crystal & system & method & remark & In–Cl bond length [angstrom] & minimum adsorbate–substrate bond length d(In–Rh) [angstrom] & maximum In–Rh bond distance to the substrate [angstrom] & vertical distance above the highest heavy atom of the adsorbate-free surface [angstrom] \\
\hline
bare Rh(111) slab & In atom (in ClIn; bonded to Cl, and to 3 Rh of the surface) of reacted InCl3 (split into ClIn (on Rh) and 2 × Cl (on Rh)), surface concentration Γ = 1.01 nm⁻² & r2SCAN+rVV10 & other products may be lower & 2.31 & 2.66 & 2.67 & 2.2 \\